Computed values

Formula  Symmetry  System  Functional  Remark  Result
La2Cu2O2TeS  P4mm, #99  Zr atom occupying a La lattice site (ZrLa), Wyckoff 1b, (x, y, z) = (0.5, 0.5, 0.27)  r2SCAN with HSE06 band edges  -  transition level ε(+1/0) measured from the VBM 1.68 eV; transition level ε(+1/0) measured down from the CBM 0.62 eV
HgZn2Te3  Cc, #9  F atom occupying a Te lattice site (FTe), at (0.14, 0.09, 0.39), Wyckoff 4a  HSE06  -  transition level ε(+1/-1) measured from the VBM 0.90 eV; transition level ε(+1/-1) measured down from the CBM 0.54 eV
K3AlAs2  P-1  Al vacancy, site 2i at 0.43 0.28 0.08  r2SCAN+rVV10 with HSE06 band edges  further charges may be stable  transition level ε(+1/-1) measured from the VBM 0.56 eV; transition level ε(+1/-1) measured down from the CBM 0.59 eV; transition level ε(-1/-2) measured from the VBM 1.07 eV; transition level ε(-1/-2) measured down from the CBM 0.08 eV
In2Se3  Imm2  interstitial In  HSE06  -  transition level ε(+3/+1) measured from the VBM 0.97 eV; transition level ε(+3/+1) measured down from the CBM 0.16 eV
Ba2TiSnO6  Fm-3m, #225  Sn antisite on the Ba site (SnBa)  r2SCAN with HSE06 band edges  further charges may be stable  transition level ε(+2/0) measured from the VBM 1.57 eV; transition level ε(+2/0) measured down from the CBM 2.92 eV
SrSc2O4  Pnma  Sr on Sc's site, site 4c at 0.07 0.25 0.39  r2SCAN with HSE06 band edges  further charges may be stable  transition level ε(0/-1) measured from the VBM 1.02 eV; transition level ε(0/-1) measured down from the CBM 4.13 eV
Ta2O3(TeO3)2  P21/c, #14  W atom occupying a Ta lattice site (WTa), atomic position 4e: 0.37, 0.0, 0.6  DD-RSH-CAM  -  transition level ε(+1/0) measured from the VBM 3.93 eV; transition level ε(+1/0) measured down from the CBM 1.92 eV
LN-type ZnSnO3  -  N atom occupying an O lattice site (NO)  r2SCAN with HSE06 band edges  -  transition level ε(0/-1) measured from the VBM 2.30 eV; transition level ε(0/-1) measured down from the CBM 0.85 eV
NbO(AsO4)  P4/n, #85  O vacancy (VO), direct coordinates 0.25 0.25 0.73, Wyckoff symbol 2c  r2SCAN with HSE06 band edges  further charges may be stable  transition level ε(+2/+1) measured from the VBM 3.90 eV; transition level ε(+2/+1) measured down from the CBM 0.94 eV
CsPrS2  R-3m, #166  N atom occupying a S lattice site (NS)  HSE06  4f levels left out  transition level ε(+2/+1) measured from the VBM 1.07 eV; transition level ε(+2/+1) measured down from the CBM 1.93 eV; transition level ε(+1/-1) measured from the VBM 1.24 eV; transition level ε(+1/-1) measured down from the CBM 1.76 eV
KBePO4  Pna21, #33  H interstitial (H_i)  HSE06  -  transition level ε(+1/-1) measured from the VBM 4.21 eV; transition level ε(+1/-1) measured down from the CBM 2.99 eV
Bi4SnS7  P-3m1  Bi vacancy, site 2d at 1/3 2/3 0.16  r2SCAN+rVV10 with HSE06 band edges  further charges may be stable  transition level ε(+2/+1) measured from the VBM 0.31 eV; transition level ε(+2/+1) measured down from the CBM 0.77 eV; transition level ε(+1/-3) measured from the VBM 0.41 eV; transition level ε(+1/-3) measured down from the CBM 0.66 eV